Simulation summary

Task: estimate the HSE result for a tetragonal Sn6Pd4La(001) slab [#121] (10.0 Å film) (remark: doubtful: it includes the strain energy of another functional's geometry).
Answer: surface energy 0.58 J/m²

Q: What does SCAN give for cubic AcOH [#216] (remark: doubtful: it includes the strain energy of another functional's geometry)?
A: The formation energy is -2.39 eV per atom.

Q: What does r²SCAN give for a neutral Pb-site vacancy (VPb) in rhombohedral ZrRu2PbO6 [#146] (40-atom cell)?
A: The density of states within about 0.4 eV of the Fermi level is 0.402 states/eV per atom, the spin polarisation near the Fermi level is -80.30 %, the net spin moment of the cell is 10 μB and the largest spin moment on one atom is 0.911 μB.

Task: estimate the PET-OMAD-S (machine-learned potential) result for tetragonal Ba2TeSe [#123].
Answer: energy of mixing from BaTe and BaSe in the Pm-3m structure 31.93 meV/atom

Q: What does GGA-PBEsol give for monoclinic PbSn3Au2Sr3 [#8]?
A: The density of states within about 0.4 eV of the Fermi level is 0.412 states/eV per atom, the shear modulus (Hill average) is 22.08 GPa, the Young's modulus (Hill average) is 57.25 GPa, the highest zone-centre vibration of the computed cell is 160.0 cm⁻¹, the energy of mixing from Sr3Au2Sn4 and Sr3Au2Pb4 in the C2/m structure is 5.326 meV/atom and the Poisson's ratio (Hill average) is 0.296.

Task: estimate the r²SCAN result for Sn-site Al (AlSn) in tetragonal SnNi3 [#139] (1 in 8).
Answer: density of states within about 0.4 eV of the Fermi level 0.926 states/eV per atom

Task: estimate the HSE result for a rhombohedral Nb2Ta2Hf(10-11) slab [#166] (11.7 Å film).
Answer: work function 3.66 eV

Task: estimate the r2SCAN+SOC result for monoclinic In8Au2Ir2CaSr3 [#8] (remark: doubtful: it includes the strain energy of another functional's geometry).
Answer: energy of mixing from Sr2IrAuIn4 and Ca2IrAuIn4 in the Amm2 structure 0.581 meV/atom

Q: What does PET-OMat-S (machine-learned potential) give for cubic InNiCoHf [#216]?
A: The volume is 15.4 Å³ per atom.

Q: What does r2SCAN+SOC give for a tetragonal La2SrS2F4(100) slab [#139] (8.0 Å film)?
A: The theoretical smallest direct gap is 2.952 eV.

Task: estimate the GGA-PBEsol result for O-site Se (SeO) (next to 2 Si) in K2NiF4-type Ca2SiO4 [#139] (1 in 20).
Answer: substitution energy 7.50 eV

Q: What does SCAN give for a tetragonal AuRbC2(110) slab [#123] (6.3 Å film)?
A: The ionization energy is 5.01 eV.

Q: What does GGA-PBEsol give for a neutral vanadium-site vacancy (v_{V}) (16-fold site) in hexagonal CrV5 [#194] (36-atom cell, V-rich)?
A: The formation energy is 5.22 eV.

Q: What does r²SCAN give for a rhombohedral AlCrF6(11-20) slab [#148] (7.4 Å film)?
A: The ionization energy is 8.40 eV.

Q: What does PET-MAD-S 1.6 (machine-learned potential) give for monoclinic AlAuS2 [#13] (remark: without LO-TO splitting)?
A: The highest zone-center phonon is 455 cm⁻¹.

Task: estimate the GGA-PBEsol result for a monoclinic Sn5BaTe6(010) slab [#12] (13.6 Å film).
Answer: theoretical smallest direct gap 0.537 eV

Q: What does PBEsol+DMFT give for BaAgNiF6 [C2]?
A: The largest lasting moment of a d shell in the paramagnet is 1.877 μB and the largest instantaneous moment of a d shell is 1.907 μB.

Q: What does GGA-PBEsol give for a tetragonal TaCaNO2(100) slab [#140] (5.4 Å film)?
A: The surface energy is 1.17 J/m².

Task: estimate the rSCAN result for zircon VScO4.
Answer: formation energy -3.13 eV per atom

Task: estimate the r2SCAN+rVV10 result for Bi-site Sn (SnBi) in hexagonal Sc2PBi [#194] (1 in 8).
Answer: density of states within about 0.4 eV of the Fermi level 0.482 states/eV per atom

Q: What does SOGGA give for a tetragonal CuSrSeF(100) slab [#129] (6.0 Å film) (remark: doubtful: it includes the strain energy of another functional's geometry)?
A: The surface energy is 0.65 J/m².

Task: estimate the GGA-PBEsol result for the (100) surface of Pt5Zn2Al [Pbam] (8.1 Å film).
Answer: density of states within about 0.2 eV of the Fermi level 0.531 states/eV per atom

Task: estimate the r²SCAN result for an orthorhombic Ni3PtCo2(010) slab [#38] (7.7 Å film).
Answer: work function 4.50 eV

Task: estimate the mTASK result for Se-site Cl (ClSe) (site 1 of 4) in trigonal Cd3MgSe4 [#156] (1 in 16).
Answer: theoretical widest gap near the Fermi level 2.444 eV and theoretical gap between filled and empty levels 0.000 eV

Task: estimate the LDA result for vanadium-site Hf (Hf_{V}) in A15 AuV3 [#223] (1 in 24).
Answer: density of states within about 0.4 eV of the Fermi level 1.368 states/eV per atom, net spin moment of the cell 0.014 μB and largest spin moment on one atom 0.006 μB

Q: What does vdW-DF3-opt2 give for Au-site Li (LiAu) in rhombohedral AuCo2Si4 [#166] (1 in 4) (remark: doubtful: it includes the strain energy of another functional's geometry)?
A: The substitution energy is 0.25 eV.

Task: estimate the optB86b-vdW result for monoclinic BeMgSi2As2P2 [#5].
Answer: theoretical band gap 1.09 eV

Task: estimate the SG4 result for Ca-site Na (NaCa) in rhombohedral Ir3Ca2O8 [#166] (1 in 4).
Answer: density of states within about 0.4 eV of the Fermi level 0.609 states/eV per atom

Q: What does r2SCAN+D3(BJ) give for a nanosheet of trigonal Ni2SeS3 [#164] (1 layer)?
A: The formation energy is -0.30 eV per atom.

Q: What does TM give for a thin (100)-oriented layer of Al3ZnTi2 (about 8 Å thick (on the ordered crystal's own axes), with Ga for the outermost Al)?
A: The density of states within about 0.2 eV of the Fermi level is 0.622 states/eV per atom.

Task: estimate the r²SCAN result for orthorhombic Hf2K2BrCl5 [#38] (remark: doubtful).
Answer: density of states within about 0.4 eV of the Fermi level 0.342 states/eV per atom

Task: estimate the M05 result for a neutral H interstitial (H_{i}) in trigonal VTa2O6 [#162] (27-atom cell).
Answer: theoretical widest gap near the Fermi level 2.275 eV, theoretical gap between filled and empty levels 2.275 eV, net spin moment of the cell 8 μB and largest spin moment on one atom 2.557 μB